Computed values

formula, symmetry, case, theory, remark, result, lab value
rhombohedral MgCaO2, No. 166, -, PBEsol, -, hole effective mass (harmonic mean over directions) 0.882 m0; G_VRH 86.74 GPa; VRH Young's modulus 213.6 GPa; elastic stiffness c11 241.4 GPa; elastic stiffness c12 81.65 GPa, -
tetragonal InBN2, No. 115, -, PBEsol, -, hole effective mass (harmonic mean over directions) 0.294 m0; G_VRH 114.5 GPa; VRH Young's modulus 292.6 GPa; elastic stiffness c11 399.9 GPa; elastic stiffness c12 73.41 GPa, -
tetragonal Cd2SSe, No. 115, -, WC, -, hole effective mass (harmonic mean over directions) 0.178 m0, -
defect chalcopyrite HgAl2Te4, -, -, PBEsol, -, hole effective mass (harmonic mean over directions) 0.234 m0; G_VRH 17.39 GPa; VRH Young's modulus 43.81 GPa; elastic stiffness c11 44.88 GPa; elastic stiffness c12 19.41 GPa, -
anatase TiO2, I41/amd, at 2.5 GPa, PBE, -, hole effective mass (harmonic mean over directions) 1.470 m0, "TiO2 (anatase, I41/amd) at ambient pressure: hole mass = 0.8 m_e (298 K)"
rhombohedral thallium bismuth sulfide (TlBiS2), No. 166, -, r2SCAN, -, hole effective mass (harmonic mean over directions) 0.241 m0, -
HgMg2S3, P3m1, -, WC, -, hole effective mass (harmonic mean over directions) 0.352 m0, -
rocksalt barium sulfide, -, -0.75% (111) biaxial strain, GLLB-SC, -, hole effective mass (harmonic mean over directions) 0.687 m0, -
trigonal MgZnSe2, No. 156, "under biaxial strain of +2% in the (0001) plane, other dimensions fixed", PBEsol+D3, -, hole effective mass (harmonic mean over directions) 0.360 m0; E(ε) − E(0) 7.681 meV/atom; average of the two in-plane principal stresses (tension taken as positive) 2.485 GPa, -
antifluorite Li2Se, Fm-3m, -, PW91, -, hole effective mass (harmonic mean over directions) 0.603 m0, -
Al6P5N, P31m, -, PBE, -, hole effective mass (harmonic mean over directions) 0.431 m0; excess enthalpy over a mechanical mixture of P63mc AlN and P63mc AlP 78.45 meV/atom, -
rocksalt barium selenide, -, under uniaxial strain of -0.5% in the [110] direction, TASK, -, hole effective mass (harmonic mean over directions) 0.565 m0, -
wurtzite zinc oxide, -, +1.5% (0001) biaxial strain, PBEsol, -, hole effective mass (harmonic mean over directions) 0.402 m0; E(ε) − E(0) 2.838 meV/atom; average of the two in-plane principal stresses (tension taken as positive) 3.135 GPa, "unstrained ZnO (wurtzite, P63mc): hole mass = 0.59 m_e (single value)"
orthorhombic InGaBN3, No. 44, -, r2SCAN, -, hole effective mass (harmonic mean over directions) 0.395 m0, -
HfSiC2, R3m, -2% uniaxial strain along [0001], PBEsol, doubtful, hole effective mass (harmonic mean over directions) 1.286 m0, -
zincblende zinc selenide, -, "under biaxial strain of +1.5% in the (001) plane, other dimensions fixed", r2SCAN+D3(BJ), -, hole effective mass (harmonic mean over directions) 0.275 m0; E(ε) − E(0) 4.719 meV/atom; average of the two in-plane principal stresses (tension taken as positive) 2.079 GPa, unstrained ZnSe (F-43m): hole mass = 0.6 m_e (density-of-states)
tetragonal Sc2AlN3, No. 139, "under uniaxial strain of +4.5% in the [001] direction, other dimensions fixed", TASK, -, hole effective mass (harmonic mean over directions) 0.360 m0, -
rhombohedral GaBP2, No. 160, -, LDA (VWN), doubtful: the gap is so narrow that the bands may be inverted, hole effective mass (harmonic mean over directions) 0.259 m0, -
trigonal ScGaN2, No. 156, -2% (0001) biaxial strain, r2SCAN, doubtful, hole effective mass (harmonic mean over directions) 0.959 m0, -
tetragonal GeSiC2, No. 115, under uniaxial strain of -1% in the [001] direction, revPBE+D3(BJ), -, hole effective mass (harmonic mean over directions) 0.429 m0, -
Ga3P2As, I-4m2, -, r2SCAN, -, hole effective mass (harmonic mean over directions) 0.194 m0, -
nitratine (sodium nitrate), No. 167, at 2.5 GPa, SCAN, doubtful, hole effective mass (harmonic mean over directions) 6.491 m0, -
tetragonal KMgAs, No. 129, -, PBEsol, doubtful, hole effective mass (harmonic mean over directions) 0.630 m0, -
half-Heusler VCoSn, -, -, LDA (VWN), doubtful, hole effective mass (harmonic mean over directions) 1.531 m0, -